First-principles data

Si₂CGe (Cm), biaxially strained by +2.4% in the (010) plane / PBEsol (remark: doubtful) / energy relative to the unstrained cell: 8.763 meV/atom / mean in-plane stress, positive in tension: 4.418 GPa
MnV₃NbTa (R3m), +2% (0001) biaxial strain, out-of-plane dimension fixed / PET-MAD-S 1.6 (machine-learned potential) / energy relative to the unstrained cell: 14.58 meV/atom / mean in-plane stress, positive in tension: 7.934 GPa
FeGaO₃ (R32), biaxially strained by +2.4% in the (112̄0) plane / CHGNet 0.3.0 (machine-learned potential) (remark: not the ground state) / energy relative to the unstrained cell: 7.420 meV/atom / mean in-plane stress, positive in tension: 4.724 GPa
YLu2ScO6 (R3), +1% biaxial strain in the (11-20) plane / PBEsol / energy relative to the unstrained cell: 1.830 meV/atom / mean in-plane stress, positive in tension: 2.337 GPa
HfNb2TiO8 (Pm), -1.2% uniaxial strain along [100] / SevenNet-0 (machine-learned potential) / energy relative to the unstrained cell: 0.525 meV/atom / uniaxial stress, positive in tension: -1.123 GPa
Sn₄S₂SeTe (C2/m), biaxially strained by +1% in the (100) plane / optB88-vdW / energy relative to the unstrained cell: 1.187 meV/atom / mean in-plane stress, positive in tension: 0.701 GPa
Ba2PCl (R-3m), +3% uniaxial strain along [1-100] / LDA / energy relative to the unstrained cell: 4.205 meV/atom / uniaxial stress, positive in tension: 1.440 GPa
AlScO₃ (R3c), uniaxial [11̄00] strain of +1% / MACE-MPA-0+D3(BJ) (machine-learned potential) / energy relative to the unstrained cell: 0.844 meV/atom / uniaxial stress, positive in tension: 2.803 GPa
SnCu₂Ag (Fm3̄m), biaxially strained by +1.5% in the (111) plane / PET-MAD-S 1.6 (machine-learned potential) / energy relative to the unstrained cell: 4.252 meV/atom / mean in-plane stress, positive in tension: 2.875 GPa
HfO2 (P42/nmc), +3% uniaxial strain along [001] / PET-OMAD-S (machine-learned potential) / energy relative to the unstrained cell: 7.910 meV/atom / uniaxial stress, positive in tension: 7.418 GPa
SnGe2N4 (Pm), -2.25% uniaxial strain along [100] / PBE / energy relative to the unstrained cell: 2.966 meV/atom / uniaxial stress, positive in tension: -2.834 GPa
lonsdaleite (C) (P63/mmc), -3% biaxial strain in the (10-10) plane / PBE / energy relative to the unstrained cell: 43.74 meV/atom / mean in-plane stress, positive in tension: -42.80 GPa